Compound; Space group; System; Theory; Remark; Result
rhombohedral boron nitride; -; isolated sheet, layer count 3; rev-vdW-DF2; -; "average nearest-neighbour interatomic distance 1.449 Å; thickness between the outermost atoms 6.548 Å; average interlayer distance d 3.273 Å"
MoTaW3 (010) surface; No. 42; 9.0 Å thin film; r²SCAN; -; "average nearest-neighbour interatomic distance 2.705 Å; slab thickness d between the centres of the outermost atoms 6.967 Å; minimum nearest-neighbour distance 2.682 Å"
As2BeSn (11-20) surface; No. 160; 3.9 Å thin film; DFT-LDA; -; "average nearest-neighbour interatomic distance 2.275 Å; slab thickness d between the centres of the outermost atoms 2.452 Å; minimum nearest-neighbour distance 2.168 Å"
Hf3S5Te; Cm; sheet, 1 layer; PBE+D3(BJ); -; "average nearest-neighbour interatomic distance 2.562 Å; thickness between the outermost atoms 3.422 Å; lattice parameter a 3.649 Å; cell parameter along the b axis 18.99 Å"
zinc-blende ZnSe; F-43m; (110) surface, 11.8 Å film; DFT-LDA; -; "average nearest-neighbour interatomic distance 2.373 Å; slab thickness d between the centres of the outermost atoms 10.19 Å; minimum nearest-neighbour distance 2.347 Å"
Cu2TlS2; I4/mmm; (101) surface, 3.6 Å film; GGA-PBEsol; -; "average nearest-neighbour interatomic distance 2.348 Å; slab thickness d between the centres of the outermost atoms 2.320 Å; minimum nearest-neighbour distance 2.165 Å"
Zr2TiN3; I4/mmm; (001) surface, 6.8 Å film; GGA-PBE; -; "average nearest-neighbour interatomic distance 2.174 Å; slab thickness d between the centres of the outermost atoms 4.574 Å; minimum nearest-neighbour distance 2.094 Å"
GaO3Sc (100) surface; No. 12; 6.3 Å thin film; GGA-PBEsol; -; "average nearest-neighbour interatomic distance 1.881 Å; slab thickness d between the centres of the outermost atoms 4.159 Å; minimum nearest-neighbour distance 1.834 Å"
GeSb2Se4 (11-20) surface; No. 166; 5.7 Å thin film; GGA-PBEsol; -; "average nearest-neighbour interatomic distance 2.504 Å; slab thickness d between the centres of the outermost atoms 4.454 Å; minimum nearest-neighbour distance 2.318 Å"
Pb2Se2SnTe (100) surface; No. 71; 4.3 Å thin film; GGA-PBEsol; -; "average nearest-neighbour interatomic distance 2.829 Å; slab thickness d between the centres of the outermost atoms 2.332 Å; minimum nearest-neighbour distance 2.759 Å"
AgCu2 (10-10) surface; No. 164; 9.3 Å thin film; r²SCAN; -; "average nearest-neighbour interatomic distance 2.516 Å; slab thickness d between the centres of the outermost atoms 7.583 Å; minimum nearest-neighbour distance 2.442 Å"
O6TeY2 (10-11) surface; No. 148; 19.5 Å thin film; GGA-PBEsol; -; "average nearest-neighbour interatomic distance 1.970 Å; slab thickness d between the centres of the outermost atoms 18.07 Å; minimum nearest-neighbour distance 1.884 Å"
Ga3Pd7 (010) surface; No. 12; 8.2 Å thin film; GGA-PBE; -; "average nearest-neighbour interatomic distance 2.542 Å; slab thickness d between the centres of the outermost atoms 6.178 Å; minimum nearest-neighbour distance 2.506 Å"
LuInO3; C2/m; (100) surface, 17.5 Å film; GGA-PBE; -; "average nearest-neighbour interatomic distance 2.149 Å; slab thickness d between the centres of the outermost atoms 16.09 Å; minimum nearest-neighbour distance 2.058 Å"
In2GaAs3; Cc; (010) surface, 6.3 Å film; GGA-PBEsol; -; "average nearest-neighbour interatomic distance 2.504 Å; slab thickness d between the centres of the outermost atoms 4.781 Å; minimum nearest-neighbour distance 2.433 Å"
lautite (AsCuS); -; (100) slab, 17.1 Å thin film; GGA-PBE; -; "average nearest-neighbour interatomic distance 2.277 Å; slab thickness d between the centres of the outermost atoms 15.36 Å; minimum nearest-neighbour distance 2.222 Å"
ζ-C3Nb4 (11-20) surface; -; 6.2 Å thin film; GGA-PBEsol; -; "average nearest-neighbour interatomic distance 2.083 Å; slab thickness d between the centres of the outermost atoms 4.678 Å; minimum nearest-neighbour distance 2.028 Å"
AuYZn4 (11-20) surface; No. 191; 8.8 Å thin film; GGA-PBE; -; "average nearest-neighbour interatomic distance 2.700 Å; slab thickness d between the centres of the outermost atoms 6.854 Å; minimum nearest-neighbour distance 2.533 Å"
2H-niobium(IV) sulfide; -; isolated sheet, layer count 3; PBE+D3(BJ); -; "average nearest-neighbour interatomic distance 2.466 Å; thickness between the outermost atoms 15.12 Å; average interlayer distance d 5.989 Å"
CNbV (11-20) surface; No. 156; 6.0 Å thin film; r²SCAN; -; "average nearest-neighbour interatomic distance 2.015 Å; slab thickness d between the centres of the outermost atoms 4.538 Å; minimum nearest-neighbour distance 1.935 Å"
tantalum(IV) selenide; No. 12; isolated sheet, layer count 2; PBE+D3(BJ); -; "average nearest-neighbour interatomic distance 2.562 Å; thickness between the outermost atoms 9.648 Å; average interlayer distance d 6.124 Å"
AuCa6Mg (010) surface; No. 12; 8.7 Å thin film; GGA-PBE; -; "average nearest-neighbour interatomic distance 3.136 Å; slab thickness d between the centres of the outermost atoms 6.534 Å; minimum nearest-neighbour distance 2.992 Å"
FeRu; Fd-3m; (001) surface, 3.7 Å film; GGA-PBEsol; not the ground state; "average nearest-neighbour interatomic distance 2.422 Å; slab thickness d between the centres of the outermost atoms 1.710 Å; minimum nearest-neighbour distance 2.386 Å"
Ag3Au; -; slab model of the (111) surface, ~9 Å thick, outermost Au replaced by Al; GGA-PBEsol; -; "average nearest-neighbour interatomic distance 2.826 Å; thickness between the outermost atoms 7.045 Å; substituent–host nearest-neighbor distance in the film 2.785 Å"